Calculated properties

Compound; System; Theory; Remark; Result
(111) surface of TiN with a full oxygen overlayer where the next nitrogen layer would lie and hydrogen on every third oxygen atom; "surface O atom (bonded to 3 Ti; accepting an H bond from N; 0.1 Å below the adsorbate-free surface's top heavy atom) beside reacted HNMe2 (turned into C2H8N (with H from the slab, with no bond to the surface)), coverage 1.08 per nm²"; r2SCAN+rVV10; "an idealized termination; other products may be lower"; "smallest bond length d(O–Ti) 2.00 Å; longest O-Ti bond distance 2.05 Å; H-to-acceptor distance in the hydrogen bond received from nitrogen 1.56 Å"
TiO2(110) (rutile, fluorinated, 5.2 terminal F nm⁻² + 5.2 bridging F nm⁻²); "surface O atom (bonded to 3 Ti; 1.9 Å below the surface's top heavy atom; one of 12 alike)"; r2SCAN+rVV10; "one of several forms of this termination; the surface is metastable, as it has a lower form"; "smallest bond length d(O–Ti) 1.92 Å; longest O-Ti bond distance 2.02 Å"